palmierite-type Sr3(PO4)2
functional: HSE06
calculated band-gap energy: 7.54 eV

IrSn3S [P4/nmm]
functional: HSE06
calculated band-gap energy: 0.00 eV

trigonal ordered Mg0.8Zn0.2Se [P3m1]
functional: HSE06
calculated band-gap energy: 2.96 eV

monoclinic beryllium chromium oxide Be15CrO16 [Cm]
functional: r2SCAN
calculated band-gap energy: 1.40 eV

monoclinic yttrium tin selenide Y3SnSe2 [C2/c]
functional: HSE06 with spin-orbit coupling
calculated band-gap energy: 0.00 eV

AlNbBr8 [Cmcm]
functional: evGW0
calculated band-gap energy: 3.84 eV

stannite CuZn2InS4 [I-42m]
functional: an optimally tuned hybrid with spin-orbit coupling
calculated band-gap energy: 2.40 eV

defect chalcopyrite ZnGa2S4 [I-4]
functional: HSE06+D3
calculated band-gap energy: 3.69 eV

Zn2Ge2As3P [C2]
functional: G0W0 with spin-orbit coupling
calculated band-gap energy: 1.31 eV

orthorhombic La1 O3 [Cmcm]
functional: HSE06
calculated band-gap energy: 1.43 eV

triclinic Ge7 O32 P1 Sr16 [P1]
functional: r²SCANh
calculated band-gap energy: 0.00 eV

tetragonal ordered Cd0.25Zn0.75Te [I-42m]
functional: DD-r²SCANH with spin-orbit coupling
calculated band-gap energy: 2.05 eV

Na3AgS2 [Ibam]
functional: DD-r²SCANH with spin-orbit coupling
calculated band-gap energy: 4.27 eV

orthorhombic lead scandium sulfide PbSc2S4 [Pnma]
functional: HSE06
calculated band-gap energy: 2.40 eV

monoclinic gadolinium vanadium oxide GdV3O9 [P21/m]
functional: HSE06
calculated band-gap energy: 2.00 eV

corundum-type Mg4Ta2O9 [P-3c1]
functional: QSGW
calculated band-gap energy: 8.22 eV